At the r2SCAN+rVV10 level, tetragonal LiScGeS₄ (#91) shows a ρ of 3.05 g/cc, a formation energy with respect to competing phases of 95 meV/atom and a cohesive energy (E_coh) of 4.40 eV atom⁻¹.
At the r²SCAN level, tetragonal Y₂Fe₂O₅F₂ (#141) shows a mean atomic volume of 12 A^3/atom.
According to r²SCAN, monoclinic CrSi₃ (#11) has a mean atomic volume of 14 A^3/atom.
At the PBEsol+DMFT at 600 K with U = 6.5 eV and a fixed double counting, paramagnetic level, tetragonal Ni₉Ge (#123) (u: 6.5, double counting: fixed, bands: pbesol, kelvin: 600) shows a DMFT-calculated electronic gap of the paramagnet of 0.0 eV, a DMFT quasiparticle mass enhancement m*/mb of 1.71, a γ_DMFT per f.u. of 100.7 mJ/(mol K²), a largest persistent on-site moment along one axis in the paramagnetic DMFT solution of 0.30 μ_B and a maximum DMFT instantaneous local moment √⟨m_z²⟩ of 1.05 μ_B.
According to r²SCAN, orthorhombic TaNiGa (#63) (without spin polarization) has a calculated energy band gap of 0.0 eV.
According to r²SCAN, AlB2-type TiB₂ (#191) has a ρ of 4.52 g/cc, a cohesive energy (E_coh) of 6.80 eV atom⁻¹ and an electronic density of states at the Fermi level N(EF) of 0.128 per eV per atom. In experiments on TiB2 (P6/mmm), the density is 4.52 g/cm³ (hexagonal, theoretical density) and the cohesive energy is 1860 kJ/mol.
At the DFT-LDA level, hexagonal ThNi₂Ir₃ (#191) (compare: mixture) shows a volume in the local-density approximation of 15.44 A^3/atom and a LDA-calculated formation enthalpy ΔHf at 0 K of -0.535 eV atom⁻¹.
According to r²SCAN, the tetragonal ZrO₂ (102) surface has a surface formation energy of 1.5 J/m^2. As measured, ZrO2 (tetragonal, P42/nmc) has a mean surface energy of 0.9 J/m² (nanostructure, surface enthalpy, nanocrystalline samples, area from XRD crystallite size, oxide melt solution calorimetry).
At the r2SCAN+U level, tetragonal Ti₂TcO₆ (#136) shows an enthalpy of formation of -2.8 eV atom⁻¹.
According to HSE06+D3, rhombohedral C₂NF₃ (#160) has a calculated Eg (direct) of 9.25 eV, a ρ of 1.55 g/cc and a formation energy with respect to competing phases of 365 meV/atom.
At the r2SCAN+rVV10 level, rhombohedral Cs₈In₁₁I (#167) shows a shear modulus μ of 8 GPa and an elastic modulus (E) of 20 GPa.
According to r2SCAN+rVV10, tetragonal Pt₂Se (#129) has an enthalpy of formation of 0.0 eV atom⁻¹.
At the r2SCAN with independent particles and HSE06's gap, where absorption reaches 1 per μm level, tetragonal ordered Cs₂SbI₀.₅Br₀.₅Cl₅ (#123) (gap: HSE06, wavelength: 1064, thickness: 500) (remark: by direct transitions alone, 0.20 eV above the indirect gap) shows a photon energy at which the absorption coefficient reaches 1 μm⁻¹ of 1.01 eV.
At the r²SCAN level, monoclinic Sr₃GeO₄ (#11) shows a net magnetization of 0.0 μB/atom.
According to r²SCAN, monoclinic ScAlTiO₅ (#15) has a net magnetization of 0.0 μB/atom.
According to r²SCAN, monoclinic HgBrF₂ (#14) has a ρ of 5.91 g/cc, a formation energy with respect to competing phases of 100 meV/atom and a cohesive energy (E_coh) of 2.00 eV atom⁻¹.
At the r2SCAN+rVV10 level, monoclinic LaBiO₂ (#11) shows a net magnetization of 0.0 μB/atom.
At the r2SCAN+rVV10 level, orthorhombic CuAuGeSe₃ (#43) shows a net magnetization of 0.0 μB/atom.
According to r²SCAN, the cubic perovskite LaAlO₃ (310) surface has a surface formation energy of 1.8 J/m^2.
At the r²SCAN level, rhombohedral Nb₅Al₂C₃ (#166) shows a shear modulus μ of 134 GPa and an elastic modulus (E) of 330 GPa.
According to r²SCAN, MgCo8Ru3 (P-3m1) has a mean atomic volume of 12 A^3/atom.
At the r2SCAN+rVV10 level, trigonal Fe₄GaSb (#156) shows a ρ of 8.58 g/cc, a formation energy with respect to competing phases of 201 meV/atom, a cohesive energy (E_coh) of 4.15 eV atom⁻¹ and an electronic density of states at the Fermi level N(EF) of 0.76 per eV per atom.
According to GGA-PBEsol, Co4PdZn5 (P21) has a net magnetization of 0.5 μB/atom.
At the r²SCAN level, monoclinic ordered Ba₂Mg₀.₅Zn₀.₅IrO₆ (#11) shows a B0 of 118 GPa.
At the r2SCAN+rVV10 level, orthorhombic TaNb₂Te₅ (#62) shows a mean atomic volume of 26 A^3/atom.
At the r²SCAN level, Ba3Sr2LaTi6H6O12 (P-6m2) shows a mean atomic volume of 13 A^3/atom.
At the r²SCAN level, Os2HfSi (Fm-3m) shows a ρ of 16.43 g/cc, a formation energy with respect to competing phases of 161 meV/atom and a cohesive energy (E_coh) of 7.34 eV atom⁻¹.
According to r²SCAN, tetragonal La₄Ni₂Ru (#122) has a gravimetric H₂ uptake in the first step of 0.29 %.
According to r²SCAN, orthorhombic FePtGe₂ (#26) has a shear modulus μ of 68 GPa and an elastic modulus (E) of 175 GPa.
According to r²SCAN, HfAl4GeSb (Pm) has a calculated energy band gap of 0.0 eV.
At the r²SCAN level, tetragonal Sc₄MgSi₂ (#123) shows a maximum on-site magnetic moment of 0.22 μ_B, a saturation magnetic polarisation Js of 0.00 T, an absolute value of the spin polarization at EF of 0.00 % and an energetic preference for ferromagnetism over the lowest-lying alternative ordering of -7 meV per magnetic atom.
At the r²SCAN level, tetragonal SrPdBi₂ (#139) (without spin polarization) shows an enthalpy of formation of -0.7 eV atom⁻¹.